Simulation summary

crystal & space group & system & functional & remark & result \\
\hline
unsupported (100) nanosheet comprising 6 cationic layers of antipolar Pbca-Hf$_{0.5}$Zr$_{0.5}$O$_{2}$ & - & indexed on a 10.0 × 5.2 × 5.1 Å cell, Hf and Zr in alternate planes, at -1.5% biaxial strain, bare & r²SCAN+rVV10 & not checked against measurements & σ$_{11}$ for bulk material strained to match the film (axis 1 along the 4.99 Å in-plane cell edge, tension positive) -6.38 GPa; yy component of the bulk stress tensor at equal strain (x along the 4.99 Å cell vector, z along the film normal, positive for tension) -7.01 GPa; in-plane shear stress along the 4.99 Å cell axis (absolute value, bulk reference at the same strain) 0.01 GPa; surface stress component parallel to the 4.99 Å lattice vector (positive = tensile) 1.13 N/m; surface stress perpendicular to the 4.99 Å cell edge (tensile positive) 3.33 N/m; absolute shear surface stress along the 4.99 Å lattice vector 1.91 N/m \\
CaF2 & Fm-3m & cleavage on the (211) plane, fluorite-type structure, cut between atomic planes 1.11 Å apart, with Ca and F outermost on both sides & DFT-r2SCAN & - & unrelaxed E$_{sep}$ (opening δ = 0.15 Å) 0.064 J/m2; unrelaxed E$_{sep}$ (opening δ = 0.3 Å) 0.217 J/m2; unrelaxed E$_{sep}$ (opening δ = 0.45 Å) 0.413 J/m2; unrelaxed E$_{sep}$ (opening δ = 0.6 Å) 0.629 J/m2; unrelaxed E$_{sep}$ (opening δ = 0.8 Å) 0.917 J/m2; unrelaxed E$_{sep}$ (opening δ = 1.05 Å) 1.254 J/m2 \\
pristine Rh(111) & - & surface Rh atom (bonded to 9 Rh, and to S of the adsorbate; 0.1 Å above the adsorbate-free surface's top heavy atom; one of 3 alike) beside reacted SOCl2 (split into OS (on Rh) and 2 × Cl (on Rh)), coverage 1.01 per nm² & RPBE ΔSCF on r²SCAN+rVV10 geometries & other products may be lower & rhodium 3d5/2 electron binding energy below the Fermi level after calibration against a single experimental peak 307.01 eV; Rh 3d5/2 CLS relative to the substrate component -0.21 eV \\
H-passivated Si(001)-(2×1) with one P atom immediately below the reaction site & - & reaction BH3(g) + H* → BH2* + H2(g) (exchange with a surface group; the two bonds swap partners) at a surface Si atom, 2.36 nm² cell & r²SCAN+rVV10 & the saddle covers only a later part of the step & ZPE contribution to the surface reaction barrier E$_{a}$, referenced to the adsorbed reactant -0.16 eV; zero-point energy correction to the transition-state energy relative to the separated reactants -0.03 eV \\
bcc Mo(110) / bcc W(110) junction & - & listed from the bottom up, strained by up to 0.3%, close-packed rows parallel & DFT-PBEsol & the same calculation in r2SCAN missed its lab check; an idealized interface & W$_{ad}$ (W on Mo) 6.74 J/m2 \\
CH$_{3}$CCH* → CH$_{3}$CC* + H* on the Si-terminated Mo$_{3}$Si(110) surface & - & - & rev-vdW-DF2 & not checked against measurements & reaction energy with each species adsorbed separately 0.60 eV \\
a free-standing (001) film of 11 cation layers cut from rutile (P42/mnm) SnO2 & - & bare & r²SCAN on r²SCAN+rVV10 geometries & not checked against measurements & surface energy (mean of both faces) 2.15 J/m2; E − E$_{bulk}$(rutile, P42/mnm) 548.8 meV per cation; absolute vacuum-level difference between the two surfaces 0.00 eV \\
IGZO & P2/m & Sn substitutional on In adjacent to antisite Zn on the Ga sublattice (Sn$_{\mathrm{In}}$–Zn$_{\mathrm{Ga}}$), Ga and Zn ordered in rows, charge +1, spin 1/2, on the In site with 6 O at a mean 2.19 Å, about Cs symmetry, nucleus: Ga with 5 O at 1.89 to 2.00 Å, 1.94 Å from the atom with the most spin & DFT-HSE06 & the isotropic part lacks core polarization & ⁶⁹Ga principal hyperfine coupling constant (smallest in magnitude) -66.5 MHz; ⁶⁹Ga principal hyperfine coupling constant (second largest in magnitude) -68.8 MHz; principal value of A(⁶⁹Ga) with the greatest magnitude -70.8 MHz \\